{"formula": "α-gallium mononitride", "case": "Au replacing Ga (AuGa), charge 0, spin 1, about Cs symmetry, nucleus: Ga with 4 N at 1.94 to 1.95 Å, 3.24 Å from the atom with the most spin, mean of 2 alike", "xc": "PBEsol on HSE06 geometries", "remark": "the ground state is unsure; the isotropic part lacks core polarization", "Fermi contact term for ⁶⁹Ga [MHz]": -20.5, "dipolar hyperfine coupling T(⁶⁹Ga) (A∥ = A_iso + 2T) [MHz]": -0.70}